## rhombohedral molybdenum bismuth fluoride (MoBiF$_{6}$) (R$\bar{3}$, #148), (10$\bar{1}$0) surface, 4.9 Å film
WC results
largest spin moment on one atom: 2.386 μB

## cubic strontium osmium hydride (Sr$_{2}$OsH$_{6}$) (Fm$\bar{3}$m, #225), Na$_{\mathrm{Sr}}$ center, 1 in 8
SOGGA results
net spin moment of the cell: 1 μB
largest spin moment on one atom: 0.232 μB